Hf2MoTiO8 (#111) by DFT-r2SCAN -> largest on-site spin moment 1.645 μ_B
FeZnAsCl (No. 8), (001) biaxial strain, ε = -2.4% by PBE+D3(BJ) -> largest on-site spin moment 3.076 μ_B, energy relative to the unstrained structure 4.906 meV per atom, mean in-plane stress (negative in compression) -1.519 GPa